Computed values

compound  symmetry  case  theory  remark  mean distance from the P site to its first shell of neighbours [Å]
rhombohedral NaKP₂O₆  R3, No. 146  -  DFT-PBE  doubtful: the result may have an error that comes from the set-up or the analysis  1.736
rhombohedral AlInB₂P₄  R3m, No. 160  -  DFT-PBE  doubtful: the result may have an error that comes from the set-up or the analysis  2.187
monoclinic GaIn₄BP₆  Cm, No. 8  keeping the In₄GaBAs₆ lattice  DFT-r2SCAN  doubtful: the result may have an error that comes from the set-up or the analysis  2.503
monoclinic In₃Y₂BP₆  Cm, No. 8  -  DFT-PBE  -  2.570